Computed values

SiH₂SiH₂ adsorbed on Si-terminated Mo₃Si(110) precovered with 5.9 O per nm², lateral cell area: 1.35 nm² | rev-vdW-DF2 (remark: an adsorbate has partly split) | shortest bond from adsorbate Si to surface Si 2.32 Å | shortest bond from adsorbate Si to surface Mo 2.48 Å | shortest bond from adsorbate H to surface Mo 1.78 Å | longest Si-H bond length within the adsorbate 1.84 Å | Si-Si bond length within the adsorbate 2.72 Å
Mg-Hf co-doped h-BN-like AlN (16.7% Mg, 16.7% Hf of cation sites), constrained to be planar, epitaxial constraint: wurtzite-phase (0001), biaxial strain -1%, single quasirandom configuration, Al₃₂Mg₈Hf₈N₄₈ | r2SCAN+rVV10 (remark: not checked against measurements) | lattice constant a 3.203 Å | lattice constant c 4.565 Å
SnO2 (P42/mnm) with Mn on 4.17% of the Sn sites (1.1×10²¹ cm⁻³), periodic array of neutral dopants, at the undoped r2SCAN lattice, no spin-orbit coupling | HSE06 on r2SCAN geometries (remark: not checked against measurements; one dopant per cell can't show mixed charge states) | number of free carriers per dopant in the host's bands 0.00
hexagonal lanthana, yttrium–oxygen defect pair (Y_La–Oᵢ), charge -1, spin 1/2, about Cs symmetry, nucleus: Y with 7 O at 2.17 to 3.03 Å, part of the defect, 2.17 Å from the atom with the most spin | hybrid DFT (HSE06) (remark: this charge is never the stable one) | net spin on the atom (in its Voronoi cell) 0.000 electrons | net s spin on the atom (in its PAW sphere) -0.001 electrons | net p spin on the atom (in its PAW sphere) 0.001 electrons | net d spin on the atom (in its PAW sphere) -0.002 electrons | net f spin on the atom (in its PAW sphere) 0.002 electrons
alpha-quartz silicon dioxide [No. 154], magnesium–phosphorus defect pair (Mg_Si–P_Si), total magnetic moment 0 μB for q = +1 and 1 μB for q = 0, metastable configuration at q = 0 | DD-r2SCAN (remark: it has rearranged away from the named sites; a lower electronic state was found; such values missed their lab check) | vertical emission energy if radiative (electron capture at charge +1) 1.79 eV | vertical photoionization energy (hole release from charge +1) 8.79 eV
amorphous ternary oxide containing gallium and zinc in a mole ratio of 1 to 1, Ga atom (bonded to 4 O; 3.58 Å from the defect) at an O vacancy (charge 0; the missing O was bonded to 2 Ga and 1 Zn; nearest metals Ga at 1.5 Å, Ga at 1.7 Å, Ga at 3.5 Å, Ga at 3.6 Å and Zn at 3.6 Å) | LAK on r2SCAN geometries (remark: such values missed their lab check; a learned potential made the glass; includes a lasting rearrangement of the glass) | quadrupole coupling C_Q of ⁷¹Ga 9.5 MHz
hydroxylated monoclinic ZrO2(-111), with 4.5 bridging OH per nm², ordered monolayer of the silanetriol C6H8O3Si (O-H* + R-Si(OH)3 → O-Si(OH)2R* + H2O, R = phenyl) | optB88-vdW on rev-vdW-DF2 geometries (remark: not checked against measurements; the silanes aren't cross-linked; a small difference, which magnifies errors; at one density or more, includes a rearrangement of the surface; at one density or more, protons moved, so the layer isn't quite the equation's product) | reaction energy per added molecule (on going from 2.25 to 4.51 per nm², negative if favourable) -1.2 eV
gallium(III) arsenide, gallium–vacancy defect pair (Ga_As–V_As), total magnetic moment 1 μB for q = -2 and 0 μB for q = -3, metastable configuration at q = -2 | HISS (remark: one charge is never the lowest (negative U); the same atoms are lower as another defect; this method missed its lab check) | transition level above valence band (-2/-3) 1.11 eV | transition level below conduction band (-2/-3) 0.61 eV
S diffusion along the Σ5(210)[001] STGB in fcc Rh | DFT-PBEsol (remark: the same calculation in r2SCAN missed its lab check) | energy of the substitutional S above the most stable state of S there 0.00 eV | energy of the pair of substitutional S and a vacancy on Rh sites above the most stable state of S there 0.98 eV | energy of the S interstitial or interstitialcy above the most stable state of S there 0.06 eV
HNMe2 adsorbed on bare α-Al2O3(1-102), not dissociated, surface concentration 0.82E14 cm-2 | RPBE-D3//r2SCAN+rVV10 | adsorption energy (negative if bound) -1.84 eV
interstitial C near SiO₂ on the (0001)/(000-1) faces of 4H-SiC, model 3, d = 0.6 Å into a-SiO₂ from interface 2, 4H-SiC C face (0001̄) against SiO₂, charge +2 bonded to 1 C + 1 O, charge -2 bonded to 1 C + 1 H + 1 O + 1 Si | HISS (remark: one site in one model; includes a wider rearrangement of the stack; the defect moves or rebonds away from this site; a charge may be bound only by the small cell; the same calculation in HSE06 missed its lab check) | effective correlation energy U (charge -1) -1.02 eV
Ir-on-Ir(100) thermal ALD with Ir(C₂H₄)₂(acac) dosed first, O₂ second and H₂ third, doses: 10 Pa for 2 s then 100 Pa for 10 s then 100 Pa for 10 s, with 5 s purges, acac: acetylacetonate | a mean-field microkinetic model on rev-vdW-DF2 (worse than guessing on published processes) (remark: this model missed its lab check; the precursor already loosens a ligand as it lands; the model has no sink for the precursor's carbon, so any that stays limits growth; self-limited growth) | net Ir growth per cycle (100 °C) 1.9 atoms/nm² | net Ir growth per cycle (200 °C) 1.5 atoms/nm² | net Ir growth per cycle (300 °C) 1.5 atoms/nm²
O3≡Si• dangling bond near the SiO₂/Si(001) interface, 3.1 Å into the amorphous SiO2 from interface 1, total charge 0, reaction: Si• + HF → Si-F + H | LC-ωPBE (remark: one path at one site in one model; not checked against measurements) | forward barrier 0.93 eV
Aurivillius-phase SBT [No. 36], iron at the tantalum position | r2SCAN with HSE06 band edges (remark: a charge may not be stable; such peaks were too low in GaN; this method missed its lab check on levels) | emission peak if radiative (electron capture at charge -1) 0.81 eV
RuAl (CsCl prototype) with Al replaced by Co at the Σ5 [001](210) STGB, solute coverage 0.84 atoms/nm² | RPBE (remark: not checked against measurements) | segregation energy from the same sort of site in bulk RuAl (negative if bound) (most stable site) -0.25 eV
short-circuited TiN(111)/wz-Al₀.₆₇Sc₀.₃₃N(0001)/TiN(111) heterostructure with each electrode terminated by its Ti plane, 8 cation planes, ordered zigzag-chain alloy, strained rock-salt TiN (film lattice), abrupt monodomain, Nb replacing the metal of the top electrode's first plane, P toward the top interface | r2SCAN+rVV10 (remark: not checked against measurements; the electrode is strained by up to 5.6%) | out-of-plane zero-field polarization of the structure in the film's middle (counted from the layered hexagonal structure) 111.5 μC/cm² | electric displacement field in the film's middle 114.3 μC/cm² | out-of-plane strain in the film's middle (relative to the bulk at the same in-plane lattice) 0.6 %
zinc-blende SiGe, carbon–hydrogen defect pair (C_Si–Hᵢ), an ordered alloy, charge 0, C3v symmetry, local vibrational mode: the 3rd highest of 4, 2-fold degenerate | RPBE at r2SCAN's lattice | harmonic wavenumber (64-site cell, one k-point) 558 cm-1
Cl on N's site beside Cl on N's site in free-standing monolayer h-BN | dielectric-dependent range-separated hybrid r2SCAN (remark: the conduction band edge is a weakly bound state; such values missed their lab check) | transition level below conduction band (+1/0) 6.54 eV
amorphous Si₃₆O₇₅H₆ cell representing SiO₂ with one OH per six silicon atoms, reaction Si-OH + HBr → Si-Br + H2O of one molecule with one Si-OH bond, at one 1.62 Å bond picked for a low transition state, with the attacked Si bonded to 4 O, and the leaving O to 1 H and 1 Si at an angle of 124° to the bond, with the molecule beside it, before it reacts | r2SCAN+rVV10 (remark: the glass is a bond-switching model) | distance from the attacked Si to the leaving O 1.62 Å | distance from the attacked Si to the molecule's Br 4.28 Å | distance from the molecule's Br to the transferred H 1.43 Å | distance from the leaving O to the transferred H 2.93 Å
bare Ti(0001) substrate, ordered monolayer of the thiol C10H5F17S (R-SH → RS* + ½ H2, R = 1H,1H,2H,2H-perfluorodecyl), 2.69 molecules per square nanometre, with 1 in the computational cell | rev-vdW-DF2 (remark: this kind of calculation missed its lab check; r2SCAN+rVV10's magnetism here may be an artefact; such tilts were far too large; without spin, though the layer may be magnetic) | tilt of the tails from the surface normal 49 degrees
bare Au(111), ordered monolayer of the thiol C11H24OS (R-SH → RS* + ½ H2, R = 11-hydroxyundecyl), 4.58 molecules per nm², 1 per cell | rev-vdW-DF2 (remark: this kind of calculation missed its lab check; without the metal adatoms that real thiolates bind; such changes were mostly too negative; without the herringbone reconstruction) | change in work function on coating -1.95 eV
reaction Ni(CH2CHCH2)(Cp)* → Ni(CH2CHCH2)* + (Cp)* on Ni-terminated δ-Ni2Si(100) (axes b < a < c) precovered with 2.9 N(CH3)2 per nm², lateral cell area: 1.05 nm² | RPBE//rev-vdW-DF2 (remark: the layer rearranges into a higher form than its reference, and a lower one may exist; an adsorbate's ring lies on the surface, and has nearly left its metal; the barrier may be too high, as the path starts above the reactants' lowest state; the reactant is unbound in this method, so this means little) | activation barrier from the adsorbed reactant 0.88 eV
ruthenium metal [No. 194], randomly distributed substitutional Co on Ru sites, 3.1 per 100 host sites, ferromagnetic initial configuration, static lattice, directionally averaged, two-current model | r2SCAN + Kubo-Greenwood on PBEsol geometries (remark: the extrapolation to zero broadening is over 20% unsure; spin mixing could raise it; may be somewhat high, as the method gives the perfect crystal a resistivity too; functionals differ widely on it; this functional tends to overestimate metals' moments) | residual resistivity 1.2 μΩ cm | residual resistivity per defect concentration 0.38 μΩ cm per % of sites
SiH3 adsorbed on Ni/Si-terminated NiSi(111) precovered with 1.9 dmap per nm², 1.54 nm² cell, dmap: 1-dimethylamino-2-propoxide | RPBE//rev-vdW-DF2 (remark: the same calculation in rev-vdW-DF2 missed its lab check on clean surfaces; the layer has a lower arrangement that the search missed) | formation energy (against SiH4(g) and H2(g)) -0.18 eV